Compound; Symmetry; Case; Method; Remark; Calculated bandgap narrowing [eV]; Valence band edge shift with respect to the perfect crystal [eV]; CBM shift relative to the perfect crystal [eV]
silicon carbide; F-43m, no. 216; intrinsic stacking fault (ISF) on (111), 3% tensile strain normal to the plane, including the work done against the constant normal stress, periodic repeat of 52 Å; r²SCAN; "not checked against measurements; a shift away from the gap comes only from the repetition; not converged with the faults' spacing"; 0.012; 0.046; 0.034